DFT results

With r2SCAN meta-GGA, we obtain for N1 Ta2 (P-3m1, no. 164) a shear modulus G of 119 GPa and a Young's modulus of 315 GPa. Experiment gives N1 Ta2 (P63/mmc) a Young's modulus of 350 GPa (as-sputtered, less dense than annealed film, on sapphire, nanoindentation).